Simulation summary

crystal  symmetry  system  theory  remark  result
rhombohedral W$_4$Mo  R$\bar{3}$m  +2% biaxial strain in the (0001) plane  PET-OMAD-S (machine-learned potential)  without LO-TO splitting  highest-frequency Γ mode without LO–TO splitting 231 cm^-1
orthorhombic HCoS$_2$  Cmcm  -  LDA  -  calculated band gap E$_g$ 0.00 eV